Simulation summary

A Cd-on-Ga substitution (site 7 of 7) in Ga7AlN5As3 (P1) (1 of 14 replaced) was studied in DFT-LDA (remark: doubtful: it includes the strain energy of another functional's geometry), where its substitution energy E_sub equals -0.1 eV.

An In-on-Hg substitution in Cu2HgGeSe2Te2 (C2) (1 of 4 replaced) was studied in vdW-DF3-opt2 (remark: doubtful: it includes the strain energy of another functional's geometry), where its substitution energy E_sub equals -0.3 eV.

Within DFT (r2SCAN), a B-on-C substitution (site 1 of 4) in Si8C7Ge (Amm2) (1 of 14 replaced) is found to have a substitution energy E_sub of 1.2 eV.

A Hg-on-Cu substitution in CuInTe2 (I-42d) (1 of 10 replaced) was studied in DFT-LDA (remark: doubtful: it includes the strain energy of another functional's geometry), where its substitution energy E_sub equals 0.3 eV.

Within PET-OMat-S (machine-learned potential), a Cd-on-Ga substitution in ordered CuIn0.5Ga0.5Se2 (I-42m) (1 of 4 replaced) is found to have a substitution energy E_sub of 0.4 eV.

A Re-on-Li substitution in ferroelectric LiTaO3 (R3c) (1 of 8 replaced) was studied in DFT-LDA (remark: doubtful: it includes the strain energy of another functional's geometry), where its substitution energy E_sub equals 5.0 eV.

Within r²SCAN+rVV10, a Cu-on-Pt substitution in Rh7Pt (Fm-3m) (1 of 4 replaced) is found to have a substitution energy E_sub of 0.5 eV.

Rh substituting for Co in AgCoF4 (P2/m) (1 in 4) was studied in DFT (PBEsol) (remark: doubtful), where its substitution energy E_sub equals 0.9 eV.

A Pb-on-Al substitution in Fr2AlSb2 (C2/c) (1 of 6 replaced) was studied in PET-MAD-S 1.6 (machine-learned potential), where its substitution energy E_sub equals 0.4 eV.

A Ga-on-Si substitution (6-fold site) in Sc2ZrNi4Si4 (Immm) (1 of 16 replaced) was studied in DFT (r2SCAN), where its substitution energy E_sub equals 0.9 eV.

A Se-on-Br substitution in AcHBrI (R3m) (1 of 7 replaced) was studied in PET-OMat-S+D3(BJ) (machine-learned potential), where its substitution energy E_sub equals 1.7 eV.

La substituting for Sr in Sr2IrPt3Ge4 (C222) (1 in 6) was studied in DFT (PBEsol), where its substitution energy E_sub equals -0.9 eV.